DFT results

RPBE//r2SCAN+rVV10 run on Ru(0001) with 4.0 F/nm² on the terrace, etch step *RuO2 + *F → RuO2F(g) (the Ru is an adatom, and takes F from the terrace), 1.01 nm² cell (remark: not checked against measurements; a lower path may exist; a structure isn't fully relaxed; the products lie above the transition state; the saddle covers only part of the step) finished: activation barrier (from the start of the path) = 0.28 eV